Simulation summary

*N₂H₄ + *Cl → *NH₂NH + *HCl on Cu(111) by harmonic transition-state theory on rev-vdW-DF2 (remark: this method missed its lab check on barriers; a lower minimum lies just before the saddle) -> log10(kf/s⁻¹) at 200 °C, per site at unit coverages 1.1, log10(kf/s⁻¹) at 300 °C, per site at unit coverages 2.9, log10(kf/s⁻¹) at 400 °C, per site at unit coverages 4.2
Ag (fcc) sigma-9 (221)[11̄0] symmetric tilt boundary containing Ga, 1 solute atom per 0.76 nm² by r²SCAN (remark: not checked against measurements) -> free-surface segregation energy, ΔE_seg^FS, relative to substitutional solute in bulk Ag, for the lowest-energy site on either fracture surface (negative = segregation favored) -0.18 eV
SnO₂ (space group P42/mnm) with 3.12% of the Sn atoms replaced by Mo (8.6×10²⁰ cm⁻³), periodically repeated neutral dopants, lattice constants fixed at the undoped r2SCAN values, no SOC by r²SCAN (remark: not checked against measurements; dopant states pin the Fermi level, so the carrier count is an estimate) -> mean energy of the second-lowest minority-spin Mo d level in the conduction band (above the valence band edge) 4.27 eV, bottom of the second-lowest minority-spin Mo d level in the conduction band (above the valence band edge) 4.20 eV, top of the second-lowest minority-spin Mo d level in the conduction band (above the valence band edge) 4.36 eV, filling of the second-lowest minority-spin Mo d level in the conduction band 0.0 %, share on Mo of the second-lowest minority-spin Mo d level in the conduction band 65 %
single W adatom on a pseudomorphic W bilayer on the Mo(110) surface by r2SCAN+rVV10 (remark: the added element's arrangement is assumed) -> shortest interatomic distance to W at the top of the lowest hopping barrier 2.39 Å, transition-state height above the clean surface's topmost atom, for the lowest-barrier hop 1.88 Å, net Bader charge at the saddle point of the lowest-energy hopping path -0.15 e, magnitude of the adatom's Hirshfeld magnetic moment (spin only) at the easiest hop's transition state 0.00 Bohr magnetons
decomposition of surface-bound RuH(PF₃) to surface-bound RuH and PF₃ on aluminum-terminated RuAl(100) by r2SCAN+rVV10//rev-vdW-DF2 (remark: this method puts whole depositions too far uphill; an adsorbate has partly split) -> surface reaction energy ΔE, each adsorbate in its own cell 0.74 eV
dissociative electron attachment to gas-phase NbBr₄ yielding NbBr₃⁻ + Br by r2SCAN-D4//ωB97X-D3(BJ) (remark: not checked against measurements) -> thermodynamic threshold energy at 0 K 1.46 eV
monoclinic ZrO₂ [P2₁/c], Arᵢ center, most stable configuration on the diffusion path by PBEsol (remark: not checked against measurements) -> relaxation volume ΔV_rel of the 0 charge state 14.0 Å3
calcium- and germanium-codoped wurtzite GaN, with 25% and 25% of cation sites occupied, respectively, unstressed single-domain crystal, disorder represented by a single Ga₂₄Ca₁₂Ge₁₂N₄₈ quasirandom cell by LDA (remark: not checked against measurements) -> second-order elastic constant C11 237 GPa, second-order elastic constant C12 119 GPa, second-order elastic constant C13 106 GPa, second-order elastic constant C33 241 GPa, second-order elastic constant C44 67 GPa
gaseous Ge(OH)(dmamp)⁺, doublet, cation of: (1-dimethylamino-2-methyl-2-propoxo)(hydroxo)germanium by ωB97X-D3(BJ) -> shortest centre–ligand Ge–O bond distance 1.754 Å, longest Ge–O distance from the central atom to a ligand 1.760 Å, interatomic distance d(Ge-N) 2.028 Å, minimum N-Ge-O angle 91 degrees, ∠(N–Ge–O)_max 102 degrees, θ(O–Ge–O) 113 degrees
orthorhombic Ni₃Sb, cell chosen so that a < b by RPBE (remark: not checked against measurements) -> combined area of the spin-up and spin-down Fermi surfaces 33.3 Å⁻², average Fermi velocity 3.86 ×10⁵ m/s, density of states at the Fermi level 0.828 states/(eV atom)
hexagonal Laves phase ReBe₂ by PBEsol + Boltzmann transport (remark: the same calculation in r2SCAN missed its lab check) -> a-axis electron mean free path at 295 K, ρλ/ρph 6.60 nm, c-axis electron mean free path at 295 K, ρλ/ρph 6.49 nm, λe along a (current-weighted, T = 295 K) 7.03 nm, electron mean free path along [001], weighted by contribution to the current, at 295 K 7.11 nm
the gas-phase ion-pair formation e⁻ + SiCl2(CO) → SiCl(CO)⁺ + Cl⁻ + e⁻ by r2SCAN-D4//ωB97X-D3(BJ) (remark: not checked against measurements) -> thermodynamic threshold energy at 0 K 7.82 eV
gaseous TiF3(NH3)⁻, singlet, in loosely held pieces, anion of: amminetrifluorotitanium by ωB97X-D3(BJ) (remark: a ground state's spin is unsure) -> Hirshfeld charge on Ti 0.13 e, lowest Hirshfeld (stockholder) charge at any one fluorine centre -0.36 e, maximum Hirshfeld atomic charge q_max(F) -0.35 e
gas-phase reaction SiCl3(O2CH) → SiHCl3 + CO2 by ωB97M-V//PBE0-D3(BJ) (remark: not checked against measurements) -> 298 K reaction enthalpy 62.8 kJ mol⁻¹, reaction Gibbs energy, ΔrG, at T = 298 K and p = 1 bar 21 kJ mol⁻¹, reaction Gibbs energy, ΔrG, at T = 500 K and p = 1 bar -8 kJ mol⁻¹, reaction Gibbs energy, ΔrG, at T = 700 K and p = 1 bar -37 kJ mol⁻¹
gaseous HfCp2H, name: bis(cyclopentadienyl)hydridohafnium by ωB97M-V without VV10//ωB97X-D3(BJ) (remark: not checked against measurements) -> mean static electronic polarizability ⟨α⟩ 21.5 Å3
interstitial H in amorphous In-Ga-Zn oxide (In:Ga:Zn = 1:4:1), 174-atom sample no. 3, Fermi level at the conduction band minimum, against ½H2 by r²SCAN (remark: a learned potential made the glass; not checked against measurements) -> defect formation energy at the lowest-energy site, q = +1 -0.67 eV, minimum formation energy across sites in the -1 charge state, excluding non-hydride configurations at -1 0.28 eV
F at the (101̄1)[12̄10] symmetric tilt grain boundary in hcp Ru, replacing Ru, 1.52 solute atoms per nm² by r²SCAN -> d_min(F-Ru) 2.15 Å, F solute Bader net charge -0.71 e, increase in normal expansion over the pure, solute-free grain boundary 0.00 Å
V [Im-3m], H trapped at a vacancy, H next to 5 V by r²SCAN (remark: run without spin, though r2SCAN would give the crystal moments) -> H Bader charge -0.61 e, hydrogen atomic volume V from Bader partitioning 5.4 Å3
wurtzite CdSe [P63mc], Al on Cd's site, in the growth that favours it most, with chemical potentials relative to the elements of -0.44 eV for Al and 0 eV for Cd by r2SCAN+rVV10 with HSE06 band edges (remark: not checked against measurements) -> defect formation energy ΔHD,q (q = +1, EF = EV) -1.36 eV, formation energy with the Fermi level at midgap -0.56 eV
gaseous ZrCl4(NMe3), name: tetrachloro(trimethylamine)zirconium by binary-encounter-Bethe (BEB) theory on Hartree-Fock orbitals with an ωB97M-V threshold (remark: not checked against measurements; Hartree-Fock's electronic state may differ from DFT's) -> peak value of the total electron ionisation cross-section Q_ion 25.6 Å², peak position of the electron-impact ionization cross section 74 eV
Al–acac bond scission (Al(acac)Cl₂* → AlCl₂* + acac*) over Al/Ir-terminated IrAl(110), acac: acetylacetonate by optB88-vdW//rev-vdW-DF2 (remark: this method puts whole depositions too far uphill) -> surface reaction energy ΔE, each adsorbate in its own cell 0.58 eV
β-SiC, Be_C center, 1×10²⁰ cm⁻³ defects in the +4 charge state, Be displaced on relaxation into an interstitial–vacancy-like pair, without phonon–carrier scattering by r2SCAN + T-matrix and Boltzmann transport (remark: this method missed its lab check on dopants that give free carriers; may not be converged in the phonon mesh) -> lattice thermal conductivity κL at 300 K in the mass-only approximation for defect scattering 502 W/m-K
HfO₂/SiO₂/Si(001), Si atom (bonded to 1 H at 1.60 Å and 3 Si at 2.33 to 2.35 Å; bonded to the added H; 7.0 Å into the Si from the Si/SiO2 interface at the channel's lower face) at interstitial H (charge +1; 7.8 Å into the Si from the Si/SiO2 interface at the channel's lower face) in a stack by HSE06 (remark: one small model of the interface) -> ground-state intrinsic atomic orbital (IAO) charge on the silicon atom 0.22 e
gaseous Ru(allyl)(CO)3⁺, singlet, cation of: (allyl)tricarbonylruthenium by ωB97X-D3(BJ) -> shortest centre–ligand Ru–C bond distance 1.842 Å, longest Ru–C distance from the central atom to a ligand 2.211 Å, C-Ru-C bond angle (min.) 90 degrees, max. bond angle C-Ru-C 99 degrees, smallest C-Ru-allyl angle 99 degrees, largest C-Ru-allyl angle 130 degrees
WSi₂, step running along the [11̄0] direction on the (110) facet, C11b structure, unreconstructed, one layer high, from the vicinal (2 2 -1) surface with terraces 15.6 Å wide, second lowest-energy edge termination in PBEsol at midway chemical potentials, whose least coordinated atom is Si with 5 neighbours, stoichiometric by r2SCAN+rVV10 on rescaled PBEsol geometries (remark: such dipoles came out smaller than the few measured ones) -> step dipole per period along the edge (positive values lower the work function) -0.278 D
diffusion of the O self-interstitial along the Σ5 (210)[001] symmetric tilt grain boundary in rock-salt MgO, q = -2 by HSE06 (remark: not checked against measurements; no finite-size charge correction) -> migration activation energy Ea,m parallel to [001] 0.16 eV, migration activation energy Ea,m parallel to [12̄0] 1.79 eV, lowest activation energy for migration along the boundary minus that in the bulk -0.17 eV
Al(CH3CH(CH2)CH3)(N(CH3)2) adsorbed on Al-terminated Al3Ti(110) by r2SCAN+rVV10//rev-vdW-DF2 (remark: the same calculation in rev-vdW-DF2 missed its lab check) -> formation energy w.r.t. Al(s) + CH₄(g) + NH₃(g) + H₂(g) 2.75 eV
monoclinic (P21/c) ZrO2 with uncompensated vacancies on 1.56% of the O sites, clamped to the polar phase's (001) plane at +2% biaxial strain, in its own lowest orientation, Zr32O63 cell by r2SCAN+rVV10 (remark: not checked against measurements) -> mean strain-clamped static permittivity, electronic plus ionic 19.5, strain-clamped static permittivity along the film normal, with both the long axis and the twofold axis in the plane of the film 22.2, ⟨ε∞⟩ 5.04, smallest principal component of the clamped static dielectric tensor 16.4, intermediate principal static dielectric constant (strain-clamped) 19.9, largest principal static dielectric constant at fixed strain 22.3
zinc-blende AlAs [F4̄3m], Co_Al center by r²SCAN -> Q_Bader(Co), q = 0 0.53 e, Q_Bader(Co), q = -1 0.58 e
H-terminated Si(001)-(2×1) under −1.5% in-plane strain, reaction Si2H6(g) + H* → SiH3* + SiH4(g) (exchange with a surface group; the molecule's Si atom gives one of its own H atoms to the leaving group, and takes the surface's) at a surface Si atom, surface supercell of 2.29 nm² by ωB97M-V//r2SCAN+rVV10 with a CCSD(T) cluster correction (remark: not checked against measurements) -> adsorption energy before reaction (negative if bound) -0.47 eV, overall reaction energy, from separated reactants to separated products -0.34 eV, E(adsorbed products) − E(separated reactants), before desorption -0.53 eV, desorption energy of the gaseous product 0.19 eV
GaN(0001) with 75% of the surface Ga atoms terminated by OH and 25% by H₂O, after adsorption of 3.8 HCl/nm², removal of one surface atom as GaCl3(g), cell area 1.05 nm² by rev-vdW-DF2//r2SCAN+rVV10 (remark: not checked against measurements; a rebuilt layer, which a real surface needn't reach; an upper bound; the polar slab has an unscreened field; the starting surface has a lower form) -> E_rem, lowest value among the sites found, any ligands sourced from the surface 3.69 eV
clean cobalt (0001) surface, reaction MoO2Cl2 → MoOCl2* + O*, supercell area of 0.84 nm² by optB88-vdW//r2SCAN+rVV10 (remark: r2SCAN+rVV10 missed its lab check on barriers) -> activation barrier relative to the adsorbed state 0.72 eV, saddle-point energy relative to the isolated reactants -1.50 eV